According to DFT (r2SCAN), a neutral silicon antisite on the nickel site (SiNi) in NiSi (nickel monosilicide) (Pmmn) (Ni-rich limit, 32-atom supercell) has a formation energy of 4.43 eV.

At the PET-OMat-S+D3(BJ) (machine-learned potential) level, a neutral aluminum antisite on the gallium site (AlGa) in ordered In0.5Ga0.25Al0.25N (P3m1) (32-atom cell, chemical potentials of the pure elements) shows a formation energy of -1.70 eV.

According to DFT-PBEsol, a neutral C vacancy (next to 3 Nb and 3 Ta) in Ta2NbC3 (P-3m1) (24-atom cell, from the pure elements) has a formation energy of 0.58 eV.

At the DFT-PBEsol level, a neutral P-on-Al antisite in zinc-blende AlP (F-43m) (54-atom cell, P-rich) shows a formation energy of 1.69 eV.

According to PBE+D3(BJ), a neutral fluorine interstitial (F_i) in Se6Sn2Ti (P-3m1) (36-atom cell, chemical potentials of the pure elements) (remark: doubtful: the cell, or its vacuum, may be too small for this result) has a formation energy of -1.58 eV.

At the DFT (LDA) level, a neutral vacancy on the selenium sublattice (VSe) (site 2 of 2) in NbSe2 (niobium diselenide) (P63/mmc) (Nb-rich limit, 36-atom supercell) (remark: doubtful: it includes the strain energy of another functional's geometry) shows a formation energy of 1.29 eV.

According to DFT-PBE, a neutral S-on-Se antisite in a sheet of Sn2SeS3 (36-atom cell, from the pure elements) has a formation energy of -0.10 eV.

At the DFT-PBEsol level, a neutral Al vacancy in GaAlN2 (P3m1) (under +0.5% of biaxial strain in the (0001) plane, 36-atom cell, from the pure elements) shows a formation energy of 9.37 eV.

At the optB88-vdW level, a neutral vacancy on the selenium sublattice (VSe) (site 4 of 5) in Pt3Se5Te (Cm) (27-atom cell, chemical potentials of the pure elements) (remark: doubtful: it includes the strain energy of another functional's geometry) shows a formation energy of 2.07 eV.

At the WC level, a neutral zirconium antisite on the molybdenum site (ZrMo) in MoN2Zr (P-6m2) (36-atom cell, chemical potentials of the pure elements) (remark: doubtful: it includes the strain energy of another functional's geometry) shows a formation energy of -2.70 eV.

At the PET-MAD-S 1.6 (machine-learned potential) level, a neutral nitrogen interstitial (N_i) in C2NbV (R-3m) (28-atom cell, chemical potentials of the pure elements) shows a formation energy of 2.79 eV.

According to DFT-PBEsol, a neutral B interstitial in GaBP2 (P3m1) (36-atom cell, from the pure elements) has a formation energy of 2.79 eV.

At the DFT (r2SCAN) level, a neutral O interstitial in KBi2 (Fd-3m) (24-atom cell, Bi-rich) (remark: doubtful: it includes the strain energy of another functional's geometry) shows a formation energy of -1.33 eV.

At the AM05 level, a neutral vacancy on the sodium sublattice (VNa) in CrNaSe2 (R-3m) (28-atom cell, chemical potentials of the pure elements) (remark: doubtful: it includes the strain energy of another functional's geometry) shows a formation energy of 1.78 eV.

At the r2SCAN+rVV10 level, a neutral vacancy on the zirconium sublattice (VZr) (site 2 of 2) in ordered Hf0.25Zr0.75SiS (I4mm) (24-atom cell, chemical potentials of the pure elements) (remark: doubtful: it includes the strain energy of another functional's geometry) shows a formation energy of 5.13 eV.

At the DFT-PBEsol level, a neutral fluorine interstitial (F_i) in Ge3N4 (germanium nitride) (I-43d) (N-rich limit, 28-atom supercell) shows a formation energy of 1.06 eV.

According to DFT (LDA), a neutral Ru-on-Al antisite in NbRu2Al (Fm-3m) (32-atom cell, from the pure elements) has a formation energy of 3.32 eV.

At the DFT-PBE level, a neutral oxygen interstitial (O_i) in ordered Ga0.5Al0.5P (R3m) (28-atom cell, chemical potentials of the pure elements) shows a formation energy of -1.93 eV.

According to WC, a neutral aluminum antisite on the tin site (AlSn) in AlMo2SnTi4 (R-3m) (32-atom cell, chemical potentials of the pure elements) (remark: doubtful: it includes the strain energy of another functional's geometry) has a formation energy of -0.02 eV.

According to DFT-PBEsol, a neutral vacancy on the selenium sublattice (VSe) in a sheet of SSeW (36-atom cell, chemical potentials of the pure elements) has a formation energy of 2.52 eV.

At the DFT-PBE level, a neutral vacancy on the sulfur sublattice (VS) (next to 1 Mo and 2 W) in a sheet of ordered Mo0.5W0.5S2 (36-atom cell, chemical potentials of the pure elements) (remark: doubtful: it includes the strain energy of another functional's geometry) shows a formation energy of 2.69 eV.

According to MACE-MPA-0 (machine-learned potential), a neutral aluminum antisite on the gallium site (AlGa) (4-fold site) in AlGaO3 (Cm) (30-atom cell, chemical potentials of the pure elements) has a formation energy of -2.87 eV.

According to DFT-PBE, a neutral vacancy on the silicon sublattice (VSi) (site 2 of 3) in ordered Ge0.7Si0.3 (R3m) (Si-rich limit, 30-atom supercell) (remark: doubtful) has a formation energy of 2.62 eV.

At the rev-vdW-DF2 level, a neutral vacancy on the sulfur sublattice (VS) in ordered PbS0.5Se0.5 (P4/nmm) (32-atom cell, chemical potentials of the pure elements) shows a formation energy of 2.40 eV.